transition-state theory on HSE06-D3(BJ)//r2SCAN+rVV10 gives the reaction BuNH2 → C4H10N* + H* (by N-H scission, opening one of the surface's Si-O bonds; BuNH2 = butylamine) on methylated amorphous SiO2 (a model of SiOCH), with 2.8 Si-CH3 and 1.4 OH per nm² (1.45 nm² cell, gas at 10 Pa) (remark: r2SCAN+rVV10 missed its lab check on sticking probabilities; a lower path may exist; one patch of a glass that a learned potential made; the slab may have a lower form; with estimated vibrations) a log10 of the rate constant of the reaction from the adsorbed state in s⁻¹ (250 °C) of -3.5.

transition-state theory on rev-vdW-DF2//r2SCAN+rVV10 predicts that the reaction HexSH → C6H13S* + H* (by S-H scission; HexSH = hexanethiol) on a-HfO₂ with a surface OH coverage of 6.7 per nm² (cell footprint 1.19 nm², gas pressure set to 10 Pa) (remark: this method missed its lab check on sticking probabilities; one patch of a glass that a learned potential made; other bonds change too; with estimated vibrations) has a log10 of the rate constant of the reaction from the adsorbed state in s⁻¹ (250 °C) of 9.3.

transition-state theory on rev-vdW-DF2//r2SCAN+rVV10 predicts that the reaction WCl5 → WCl4* + Cl* at a full inhibitor layer of aniline (bound by aniline → C6H6N* + ½ H2; 2.0 per nm²), less one molecule per cell, on clean (110) facet of W (cell footprint 1.48 nm², gas pressure set to 10 Pa) (remark: not checked against measurements; with estimated vibrations) has a log10 of the rate constant of the reaction from the adsorbed state in s⁻¹ (400 °C) of 11.1.

transition-state theory on rev-vdW-DF2//r2SCAN+rVV10 gives the reaction [C4H10O3P]H* + Hf(MeCp)2Me(OMe) → [C4H10O3P]Hf(MeCp)2(OMe)* + CH4 (Hf(MeCp)2Me(OMe) = methoxo(methyl)bis(methylcyclopentadienyl)hafnium) at a full inhibitor layer of butylphosphonic acid (bound by BuPO3H2 → PC4H10O3* + ½ H2; 5.7 per nm²), less one molecule per cell, on clean (0001) facet of Ru (cell footprint 1.57 nm², gas pressure set to 10 Pa) (remark: not checked against measurements; from a constrained structure, not a true saddle; the reference layer relaxed to a lower form; with estimated vibrations) a log10 of the rate constant of the reaction from the adsorbed state in s⁻¹ (250 °C) of -26.6.

transition-state theory on rev-vdW-DF2//r2SCAN+rVV10 predicts that the reaction [C5HF6O2]* + Ru(EtCp)2 → EtCp* + [C5HF6O2]Ru(EtCp) (Ru(EtCp)2 = bis(ethylcyclopentadienyl)ruthenium) at a full inhibitor layer of hexafluoroacetylacetone (enol) (bound by Hhfac + NH2* → C5HO2F6* + NH3; 1.7 per nm²) on amorphous Si3N4 with 4.3 NH2 and 4.3 NH per nm² (1.16 nm² cell, gas at 10 Pa) (remark: not checked against measurements; from a constrained structure, not a true saddle; its edge-sharing tetrahedra may be unusually reactive; one patch of a glass that a learned potential made; the slab has a lower form; with estimated vibrations) has a log10 of the rate constant of the reaction from the adsorbed state in s⁻¹ (250 °C) of -35.5.

transition-state theory on rev-vdW-DF2//r2SCAN+rVV10 gives the reaction BuPO3H2 → O2P(OH)Bu* + H* (by O-H scission; BuPO3H2 = butylphosphonic acid) on a-Al₂O₃ with a surface OH coverage of 7.2 per nm² (cell footprint 1.11 nm², gas pressure set to 10 Pa) (remark: this method missed its lab check on sticking probabilities; one patch of a glass that a learned potential made; other bonds change too; the slab has a lower form; with estimated vibrations) a log10 of the rate constant of the reaction from the adsorbed state in s⁻¹ (250 °C) of 7.1.